r2SCAN meta-GGA gives MnPt5As [P4/mmm] a shortest Pt–As bond length of 2.53 Å, a shortest Mn–Pt bond length of 2.79 Å and a shortest Pt–Pt bond length of 2.79 Å.
r2SCAN meta-GGA predicts that VFeRuZn [F-43m] has an occupation n_3d per V atom of 3.9, an occupied V 3d band center relative to the Fermi level of -2.19 eV, an occupation n_3d per Fe atom of 6.8, an occupied Fe 3d band center relative to the Fermi level of -2.69 eV, an occupation n_4d per Ru atom of 7.6 and an occupied Ru 4d band center relative to the Fermi level of -2.78 eV.
r2SCAN meta-GGA gives Cs2RbGaO3 [C2/m] an effective hole mass along a direction tilted 7° from the normal to the a–b plane of 12 m_0, a m* of holes at 7° from the a-axis of 23 m_0 and a hole effective mass along [010] of 27 m_0.
r²SCAN+rVV10 predicts that C10H10AuN2O2S8 [P2_1/c] has a N_2p(EF) of N in states/(eV·N atom) of 0.059, a N_1s(EF) of H in states/(eV·H atom) of 0.002, a N_5d(EF) of Au in states/(eV·Au atom) of 0.085, a N_2p(EF) of C in states/(eV·C atom) of 0.12, a N_2p(EF) of O in states/(eV·O atom) of 0.012 and a N_3p(EF) of S in states/(eV·S atom) of 0.33.
r2SCAN meta-GGA predicts that Ag5Zn6 [Immm] has a reflectance (λ = 450 nm) of 70 %, a reflectance (λ = 550 nm) of 67 %, a reflectance (λ = 633 nm) of 78 % and a reflectance (λ = 650 nm) of 79 %.
r²SCAN+U gives PaMo5O16 [P2] a shortest Mo–O bond length of 1.69 Å and a shortest Pa–O bond length of 2.08 Å.
r2SCAN meta-GGA gives double perovskite Sr2EuSbO6 a rigidity modulus of 65.2 GPa, a modulus of elasticity in tension of 169 GPa, a Poisson's ratio σ of 0.30, a theoretical density of 6.27 g/cm3, a bulk modulus of 138 GPa and a universal anisotropy index (5G_V/GR + KV/KR − 6) of 0.09. Experimentally, Sr2EuSbO6 (tetragonal) has a density of 6.3 g/cm³.
r2SCAN meta-GGA gives TlCu2MnS4 [I-42m] a ΔHf of -0.51 eV/atom.
r2SCAN meta-GGA gives Y4Ru3Pt [Pmmm] an ε2^inter(3 eV) of 9.8 and an ε2^inter(5 eV) of 9.2.
r²SCAN+rVV10 gives Au2O(TeO3)2 [Pba2] a second-order elastic constant C44 of 12.5 GPa, a second-order elastic constant C55 of 7.0 GPa and a second-order elastic constant C66 of 52.9 GPa.
r²SCAN+rVV10 predicts that Ba2Si2Te5 [Pna2_1] has a shortest Si–Si bond length of 2.37 Å, a shortest Si–Te bond length of 2.50 Å and a shortest Ba–Te bond length of 3.49 Å.
r2SCAN meta-GGA predicts that Ti8IrSi2 [C2/m] has a ρλ along the worst axis of 26.8 ×10⁻¹⁶ Ω m².
r²SCAN+rVV10 predicts that La8As4P3S [R-3m] has an ε2^inter(0.5 eV) of 0.43, an ε2^inter(0.75 eV) of 0.12, an ε2^inter(1 eV) of 0.20, an ε2^inter(1.25 eV) of 2.6, an ε2^inter(1.5 eV) of 6.1 and an ε2^inter(2 eV) of 7.7.
r2SCAN meta-GGA predicts that Sc2MnZn16 [R3m] has a density of electronic states at εF of 0.30 per eV per atom.
r²SCAN+rVV10 predicts that La3ScS6 [R-3] has a bulk modulus of 60.9 GPa.
r²SCAN shifted to the HSE06 gap predicts that NaCuTiSe3 [P21/m] has a refractive index along the b axis at 589 nm of 3.30, a 589 nm refractive index along an indicatrix axis inclined at 4° to a of 3.03 and a RI at 589 nm (close to the ab-plane normal) of 3.64.